We ran PBEsol on the band of the antisymmetric Mo-O stretch of O bonded to Mo (one mode per cell) at the reacting site after the step Si-H* + MoO2Cl2 → Si-MoO2Cl* + HCl on (110) face of silicon with one hydrogen atom chemisorbed on each outermost atom (1.3 nm² cell) (remark: the product may have lower forms) and found that its mean length of the stretching bonds is 1.691 Å. We ran rev-vdW-DF2//r2SCAN+rVV10 on F-covered InP(110) at a coverage of 10.9 F atoms/nm², starting from the clean surface (1.47 nm² cell) (remark: a rebuilt layer, which a real surface needn't reach; r2SCAN+rVV10 missed its lab check on level shifts) and found that its shift of the vacuum level from the unmodified surface (against the potential deep in the slab) is 0.81 eV.